DFT results

Formula & System & Theory & Remark & Result \\
\hline
borophosphosilicate glass with three B and two P to 14 Si (modelled as Si28B6P4O75) & one Cl2 molecule & rev-vdW-DF2 on r2SCAN+rVV10 geometries & not checked against measurements; the glass is a bond-switching model; in some cells a lower path may be missing & median permeation barrier over 5 cells (highest point on the lowest-barrier path through the glass, relative to the free gas) 1.36 eV; energy barrier for diffusion along the easiest path through the glass (highest point minus lowest-energy site, median of 5 supercells) 1.61 eV \\
p-OSG (SiCOH) with 2 CH3 per 3 Si (cell composition Si$_{27}$C$_{18}$O$_{45}$H$_{54}$) & one Cl2 molecule, closest guest–host pair Cl···H at 3.04 Å, in one cell's bottleneck centred 2.9 Å from the nearest atom of the glass without the guest & rev-vdW-DF2 on r2SCAN+rVV10 geometries & not checked against measurements; the glass is a bond-switching model; for the intact gas, which may also react with the glass; what the saddle joins is unconfirmed; one of the path's saddles is unconfirmed, so the barrier may be too low; the top is approximate, as no saddle converged & permeation activation energy E$_{P}$ (maximum along the most favorable pathway through the glass, measured from the free gas) -0.25 eV; bottleneck energy of the easiest diffusion path through the glass, relative to the most stable site 0.16 eV \\
OSG network (SiCOH) of composition Si$_{22}$C$_{22}$O$_{33}$H$_{66}$ with as many CH3 groups as silicon atoms & one NH3 molecule, diffusion bottleneck in a single cell, its center 1.79 Å from the closest atom of the guest-free glass, closest contact d(H···H) = 2.21 Å & r2SCAN on r2SCAN+rVV10 geometries & not checked against measurements; the glass is a bond-switching model; what the saddle joins is unconfirmed; the barrier is only a lower bound for its path; a lower path may be missing & permeation activation energy E$_{P}$ (maximum along the most favorable pathway through the glass, measured from the free gas) 0.20 eV; bottleneck energy of the easiest diffusion path through the glass, relative to the most stable site 0.47 eV \\
amorphous SiO2 of ordinary density, built by bond switching & one Ne atom, at one cell's bottleneck, in a ring of 7 Si and 7 O atoms, centred 2.39 Å from the nearest atom of the undisturbed glass, closest contact Ne to O 2.49 Å & rev-vdW-DF2 on r2SCAN+rVV10 geometries & the same calculation in r2SCAN+rVV10 missed its lab check on average over such films; the glass is a bond-switching model; the top is approximate, as no saddle converged & permeation activation energy E$_{P}$ (maximum along the most favorable pathway through the glass, measured from the free gas) 0.26 eV; bottleneck energy of the easiest diffusion path through the glass, relative to the most stable site 0.35 eV \\
a-SiOCN (11 at.% H, Si$_{40}$O$_{40}$N$_{18}$C$_{10}$H$_{14}$ supercell) & one triplet O2 molecule, bottleneck site of one cell, centred 1.34 Å from the nearest atom of the original gas-free glass, encircled by 10 Si, 4 C and 6 O ring atoms, nearest contact oxygen to hydrogen at 2.14 Å & PBE0-D3(BJ) on r2SCAN+rVV10 geometries & not checked against measurements; the glass is a bond-switching model; the search can miss sites where the gas takes an electron or reacts; the barrier is only a lower bound for its path & permeation activation energy E$_{P}$ (maximum along the most favorable pathway through the glass, measured from the free gas) 0.61 eV; bottleneck energy of the easiest diffusion path through the glass, relative to the most stable site 0.87 eV \\
vitreous Si$_{4}$O$_{5}$N$_{2}$ & one H2 molecule & r2SCAN+rVV10 & not checked against measurements; a learned potential made the glass; in some cells the top is approximate, as no saddle converged & median permeation barrier over 5 cells (highest point on the lowest-barrier path through the glass, relative to the free gas) 0.58 eV; ZPE-corrected permeation barrier (highest point on the lowest-barrier path through the glass, relative to the free gas, median of 5 cells) 0.73 eV; energy barrier for diffusion along the easiest path through the glass (highest point minus lowest-energy site, median of 5 supercells) 0.72 eV; median ZPE-corrected diffusion barrier over 5 cells, from the most stable site to the highest point of the easiest path through the amorphous network 0.80 eV \\
hydrogenated amorphous silicon nitride (a-SiN:H, 20 at.% H, Si$_{44}$N$_{62}$H$_{26}$ supercell) & one CO molecule, passing through the bottleneck of one cell (ring of 9 Si and 9 N), centred 1.26 Å from the nearest atom of the undeformed glass, tightest contact O to H at 2.07 Å & PBE0-D3(BJ) on r2SCAN+rVV10 geometries & not checked against measurements; the glass is a bond-switching model; for the intact gas, which may also react with the glass & permeation activation energy E$_{P}$ (maximum along the most favorable pathway through the glass, measured from the free gas) 1.75 eV; bottleneck energy of the easiest diffusion path through the glass, relative to the most stable site 1.83 eV \\
vitreous HfSiO$_{4}$ & one He atom, at the bottleneck of one simulation cell, within a ring of 2 Hf, 3 Si and 5 O, centered 2.28 Å from the nearest atom of the unperturbed glass, shortest contact He···O 2.39 Å & rev-vdW-DF2 on r2SCAN+rVV10 geometries & not checked against measurements; a learned potential made the glass & permeation activation energy E$_{P}$ (maximum along the most favorable pathway through the glass, measured from the free gas) 0.30 eV; bottleneck energy of the easiest diffusion path through the glass, relative to the most stable site 0.36 eV \\
vitreous MgSiO$_{3}$ & one H2 molecule & r2SCAN+rVV10 & not checked against measurements; a learned potential made the glass; in some cells counted from a lower form of the glass, or a lower path may be missing & median permeation barrier over 5 cells (highest point on the lowest-barrier path through the glass, relative to the free gas) 1.31 eV; ZPE-corrected permeation barrier (highest point on the lowest-barrier path through the glass, relative to the free gas, median of 5 cells) 1.50 eV; energy barrier for diffusion along the easiest path through the glass (highest point minus lowest-energy site, median of 5 supercells) 1.29 eV; median ZPE-corrected diffusion barrier over 5 cells, from the most stable site to the highest point of the easiest path through the amorphous network 1.33 eV \\
glassy phosphosilicate network of composition Si$_{32}$P$_{4}$O$_{74}$ with 0.125 P atoms per Si & one H2 molecule & r2SCAN on r2SCAN+rVV10 geometries & not checked against measurements; the glass is a bond-switching model & median permeation barrier over 5 cells (highest point on the lowest-barrier path through the glass, relative to the free gas) 0.44 eV; energy barrier for diffusion along the easiest path through the glass (highest point minus lowest-energy site, median of 5 supercells) 0.48 eV \\
organosilicate glass (SiCOH) with CH2 as a quarter of its bridges (modelled as Si32C16O48H32) & one triplet O2 molecule & r2SCAN on r2SCAN+rVV10 geometries & not checked against measurements; the glass is a bond-switching model; the search can miss sites where the gas takes an electron or reacts & median permeation barrier over 5 cells (highest point on the lowest-barrier path through the glass, relative to the free gas) 0.60 eV; energy barrier for diffusion along the easiest path through the glass (highest point minus lowest-energy site, median of 5 supercells) 0.69 eV \\
fluorinated silicate glass (SiOF) containing 7 at.% F (Si$_{36}$F$_{8}$O$_{68}$ cell) & one Ne atom, at the bottleneck of one simulation cell, within a ring of 11 Si and 11 O, centered 2.17 Å from the nearest atom of the unperturbed glass, shortest contact Ne···O 2.53 Å & r2SCAN on r2SCAN+rVV10 geometries & not checked against measurements; the glass is a bond-switching model & permeation activation energy E$_{P}$ (maximum along the most favorable pathway through the glass, measured from the free gas) 0.26 eV; bottleneck energy of the easiest diffusion path through the glass, relative to the most stable site 0.33 eV \\